Calculated properties

Al$_4$AsSb$_3$ (space group P3m1); PET-OMat-S (machine-learned potential) (remark: without LO-TO splitting); highest optical phonon frequency at Γ: 344 cm⁻¹
GaAl3As3Sb (space group Cm); DFT-PBEsol; formation energy from the elements: -0.32 eV atom⁻¹